{"compound": "UOCl2", "space_group": "Pbam, No. 55", "method": "r2SCAN+U", "electrons per atom (filled shells, U 6d)": 1.5, "band centre from the valence band top (filled shells, U 6d) [eV]": -4.12, "electrons per atom (filled shells, U 5f)": 2.7, "band centre from the valence band top (filled shells, U 5f) [eV]": -1.01, "electrons per atom (filled shells, O 2p)": 4.6, "band centre from the valence band top (filled shells, O 2p) [eV]": -3.93}
{"compound": "Sc2HfSi2", "space_group": "P4/mbm, No. 127", "method": "r2SCAN", "colour CIELAB (L*)": 73, "colour CIELAB (a*)": 1, "colour CIELAB (b*)": 2, "colour CIELAB (C*)": 2}